Simulation summary

Within harmonic transition-state theory on RPBE//rev-vdW-DF2, the reaction iPr-dad* → CH3CH(CH3)NCHCHNC(CH3)CH3* + H* on Ni(111) (iPr-dad: 1,4-diisopropyl-1,4-diazabutadiene) is found to have a log10(kf/s⁻¹) at 200 °C of 4.0, a log10(kf/s⁻¹) at 300 °C of 5.6, a log10(kf/s⁻¹) at 400 °C of 6.7, a log10 of the reverse rate constant in s⁻¹ at 300 °C, per site at unit coverages of 2.1 and a log10 γ at 300 °C, γ = reaction probability per gas-surface collision of -13.8. Within r2SCAN+rVV10, the Cr(001)/P4mm-PbZr0.5Ti0.5O3(001)/Cr(001) junction in short circuit (16 cation planes thick, ending in (Zr,Ti)O2 below and PbO above, ordered alloy, bcc Cr strained to fit the film, abrupt single-domain model, polarized toward the top interface) (remark: the same calculation in HSE06 missed its lab check; sensitive to spin) is found to have an EC − EF at the interface that the polarisation points away from of 0.52 eV, an electron SBH at the interface on the head side of the polarization vector of 0.36 eV, a Φp (P pointing away from the interface) of 2.29 eV and a Schottky barrier for holes ΦBp (P toward the contact) of 2.45 eV.